formula & case & theory & shortest F_ads–Ru_surf bond distance [Å] \\
\hline
F2 adsorbed on Ru(0001), with a quarter layer of O in hcp hollows (2×2) & coverage 0.99 per nm², reacted: split into 2 × F (on Ru), 1 F-F bond opened & r2SCAN+rVV10 & 1.92 \\